{"compound": "MnCrAlO4", "space_group": "Imma", "system": "neutral Cr-on-Al antisite, 28-atom cell", "method": "r²SCAN+rVV10", "net spin moment of the cell [μB]": 5, "largest spin moment on one atom [μB]": 4.115}
{"compound": "FeIr4Co3", "space_group": "I4/mmm", "system": "Fe_Ir^{0}, 32-atom supercell", "method": "r²SCAN", "remark": "doubtful", "net spin moment of the cell [μB]": 49.26}
{"compound": "Cs2BaSn2Te4", "space_group": "C2/m", "system": "Sn_Te^{0} (7-fold site), 27-atom supercell", "method": "GGA-PBEsol", "net spin moment of the cell [μB]": 2, "largest spin moment on one atom [μB]": 0.579}
{"compound": "ScGa2AlN4", "space_group": "P-4m2", "system": "Vac_Ga^{0}, 32-atom supercell", "method": "AM05", "remark": "doubtful: the cell, or its vacuum, may be too small for this result", "net spin moment of the cell [μB]": 1, "largest spin moment on one atom [μB]": 0.410}
{"compound": "lutetium pyrosilicate", "space_group": "C2/m", "system": "Ba_Lu, substituted fraction x = 1/6", "method": "GGA-PBEsol", "remark": "doubtful: the moment doesn't fit the electron count, so bands are partly filled on this k-mesh", "net spin moment of the cell [μB]": 0.855, "largest spin moment on one atom [μB]": 0.110}
{"compound": "Ga2AlN3", "space_group": "P-4m2", "system": "neutral Ga vacancy (site 3 of 3), 48-atom cell", "method": "r²SCAN+D4", "net spin moment of the cell [μB]": 3, "largest spin moment on one atom [μB]": 0.558}
{"compound": "V4O3F5", "space_group": "Imm2", "system": "Ti_V (next to 3 F and 3 O), substituted fraction x = 1/12", "method": "SOGGA", "net spin moment of the cell [μB]": 26, "largest spin moment on one atom [μB]": 2.337}
{"compound": "YGaAl6N8", "space_group": "P-42m", "system": "neutral Cu interstitial, 32-atom cell", "method": "r²SCAN", "remark": "doubtful", "net spin moment of the cell [μB]": 0.259, "largest spin moment on one atom [μB]": 0.009}
{"compound": "In2Al4P5As", "space_group": "P3m1", "system": "neutral P vacancy (site 5 of 5), 48-atom cell", "method": "r²SCAN", "remark": "doubtful: the moment doesn't fit the electron count, so bands are partly filled on this k-mesh", "net spin moment of the cell [μB]": 0.556, "largest spin moment on one atom [μB]": 0.053}
{"compound": "Ga4PAs3", "space_group": "P3m1", "system": "neutral As vacancy (site 1 of 6), 48-atom cell", "method": "r²SCAN", "remark": "doubtful: the moment doesn't fit the electron count, so bands are partly filled on this k-mesh", "net spin moment of the cell [μB]": 0.875, "largest spin moment on one atom [μB]": 0.107}
{"compound": "LaFe4Cu3O12", "space_group": "Im-3", "system": "neutral Fe vacancy, 40-atom cell", "method": "HSE", "remark": "doubtful", "net spin moment of the cell [μB]": 20.35, "largest spin moment on one atom [μB]": 4.104}
{"compound": "Mg2MnSe3", "space_group": "Cm", "system": "Vac_Mn^{0}, 30-atom supercell", "method": "BLYP", "remark": "not the ground state", "net spin moment of the cell [μB]": 18, "largest spin moment on one atom [μB]": 4.459}